DFT results

| Compound | Symmetry | System | Method | Result |
|---|---|---|---|---|
| WMo3Mg4N8 | Imm2, No. 44 | -3% equibiaxial strain in (001) | r2SCAN meta-GGA | first-shell N bond distance (max.) 2.147 angstrom; out-of-plane strain normal to (001) 1.451 % |
| C8H5ClN4 | P-1, No. 2 | under 1.5 GPa pressure | r²SCAN+D3(BJ) | first-shell N bond distance (max.) 1.337 angstrom; volumetric change -10.13 % |
| C6N6O3 | P21/c, No. 14 | under 6 GPa pressure | r²SCAN+D3(BJ) | first-shell N bond distance (max.) 1.370 angstrom; volumetric change -20.54 % |
| thiourea (CH4N2S) | Pnma | at 1.5 GPa | r²SCAN+D3(BJ) | first-shell N bond distance (max.) 1.019 angstrom; volumetric change -8.899 % |
| Ga2BN3 | Imm2, No. 44 | under 7.5 GPa pressure | r2SCAN meta-GGA | first-shell N bond distance (max.) 1.923 angstrom; volumetric change -2.959 % |
| C6H6N4O2 | P-1, No. 2 | +3% equibiaxial strain in (001) | HSE06+D3 | first-shell N bond distance (max.) 1.335 angstrom; out-of-plane strain normal to (001) -3.144 % |
| C18H8N4O2 | C2/m, No. 12 | uniaxial strain ε = -1% along [100] | r²SCAN+D3(BJ) | first-shell N bond distance (max.) 1.359 angstrom; mean ε_trans 0.435 % |
| C4HN5 | P21/c, No. 14 | +2.4% equibiaxial strain in (010) | r²SCAN+D3(BJ) | first-shell N bond distance (max.) 1.340 angstrom |
| N | P-1, No. 2 | uniaxial strain ε = +0.75% along [010] | rev-vdW-DF2 | first-shell N bond distance (max.) 1.111 angstrom; mean ε_trans -0.297 % |
| ScBN2 | C2/m, No. 12 | uniaxial strain ε = -1% along [100] | r2SCAN meta-GGA | first-shell N bond distance (max.) 1.565 angstrom; mean ε_trans 0.415 % |
| In3Ga3N3PAs2 | P1 | - | r2SCAN meta-GGA | first-shell N bond distance (max.) 2.399 angstrom |
| AlZr3N | Cmcm, No. 63 | +1.6% equibiaxial strain in (010) | r2SCAN meta-GGA | first-shell N bond distance (max.) 2.338 angstrom; out-of-plane strain normal to (010) -1.240 % |
| C22H14N2 | P21/c | at 6 GPa | r²SCAN+D3(BJ) | first-shell N bond distance (max.) 1.010 angstrom; volumetric change -17.67 % |
| Si4H8N2S2 | C2/c, No. 15 | -1% equibiaxial strain in (100) | r²SCAN+rVV10 | first-shell N bond distance (max.) 1.468 angstrom; out-of-plane strain normal to (100) 0.778 % |
| In2B2NAs3 | Amm2 | at 9 GPa | r2SCAN meta-GGA | first-shell N bond distance (max.) 1.496 angstrom; volumetric change -12.44 % |
| Nb7C2N5 | Immm | - | r2SCAN meta-GGA | first-shell N bond distance (max.) 2.273 angstrom |